Calculated properties

| Formula | Case | Functional | Result |
|---|---|---|---|
| second transition state in the aqueous cleavage of the Si-O bond of SiF3-OSiH3 (a cluster model of SiO2) by water (helped by F⁻) | 3 further explicit waters, etchant at 1 mol/L, associative path; at this point: Si-O forms | ωB97M-V/SMD//B3LYP-D4 | Wiberg index of the scissile Si–O bond to the leaving group 0.68; net atomic charge of the silicon centre from intrinsic atomic orbitals 2.02 e; intrinsic atomic orbital (IAO) charge of the departing oxygen -1.03 e; bond order (Wiberg) of the nascent Si–O bond 0.07 |
| the first transition state in the aqueous cleavage of the Si-O bond of Si(OH)3-OSiH3 (a cluster model of SiO2) by HF2⁻ with NH4⁺ | 3 further explicit waters, etchant at 1 mol/L, its parts already together, associative path; at this point: Si-F forms | ωB97M-V/SMD//B3LYP-D4 | Wiberg index of the scissile Si–O bond to the leaving group 0.62; net atomic charge of the silicon centre from intrinsic atomic orbitals 1.90 e; intrinsic atomic orbital (IAO) charge of the departing oxygen -1.02 e; bond order (Wiberg) of the nascent Si–F bond 0.22 |
| SiO2 model cluster Si(OH)2F-OSi(OH)3 at the second transition state of its silicon–oxygen bond scission by H2SO4 in aqueous medium | 3 further explicit waters, etchant at 1 mol/L, its parts already together, associative path; at this point: H transfer | ωB97M-V/SMD//B3LYP-D4 | Wiberg index of the scissile Si–O bond to the leaving group 0.38; net atomic charge of the silicon centre from intrinsic atomic orbitals 1.93 e; intrinsic atomic orbital (IAO) charge of the departing oxygen -0.92 e |
| first transition state in the aqueous cleavage of the Si-O bond of SiF3-OPO(OH)2 (a cluster model of phosphosilicate glass) by HF with H3O⁺ | 3 further explicit waters, etchant at 1 mol/L, its parts already together, associative path; at this point: Si-F forms and H transfer | ωB97M-V/SMD//B3LYP-D4 | Wiberg index of the scissile Si–O bond to the leaving group 0.70; net atomic charge of the silicon centre from intrinsic atomic orbitals 2.12 e; intrinsic atomic orbital (IAO) charge of the departing oxygen -0.97 e; bond order (Wiberg) of the nascent Si–F bond 0.14 |